Computed values

MACE-MPA-0 (machine-learned potential) run on HfNiGe [P4/nmm] finished: elastic tensor component C44 = 72.03 GPa, isotropic Poisson ratio (VRH) = 0.299, polycrystalline P-wave velocity = 4.703 km s⁻¹, polycrystalline shear wave velocity = 2.517 km s⁻¹, Θ_D (elastic) = 333.6 K
PET-OMat-S (machine-learned potential) run on MgAl4 [R-3m] finished: elastic tensor component C44 = 31.02 GPa
SevenNet-0 (machine-learned potential) run on TiSn3Te8 [R-3m] finished: elastic tensor component C44 = 2.34 GPa, isotropic Poisson ratio (VRH) = 0.372, polycrystalline P-wave velocity = 1.649 km s⁻¹, polycrystalline shear wave velocity = 0.744 km s⁻¹, Θ_D (elastic) = 77.45 K
PBEsol run on Sn5Si [P-3m1] finished: elastic tensor component C44 = 21.64 GPa, isotropic Poisson ratio (VRH) = 0.284, empirical-model Hv = 3.461 GPa, polycrystalline P-wave velocity = 3.771 km s⁻¹, polycrystalline shear wave velocity = 2.071 km s⁻¹, Θ_D (elastic) = 216.1 K